At the r2SCAN+rVV10 level, an isolated Mo adatom on Cu(100) with 25% Mg in the top layer (remark: not checked against measurements; the adatom is metastable, as it's lower once it enters or rearranges the surface; the added element's arrangement is assumed) shows an Ea for hopping along the fast-diffusion direction of 0.522 eV and a barrier for replacement of a surface-layer atom by the adatom (exchange process) of 0.736 eV. According to RPBE, an isolated W adatom on W(110) with in-surface Sb at a concentration of 1/4 ML (remark: not checked against measurements; the adatom is metastable, as it's lower once it enters or rearranges the surface; it may sink or react before it hops; the adatom is partly embedded, or the surface buckles under it; the added element's arrangement is assumed) has an Ea for hopping along the fast-diffusion direction of 1.225 eV and a barrier for replacement of a surface-layer atom by the adatom (exchange process) of 0.201 eV.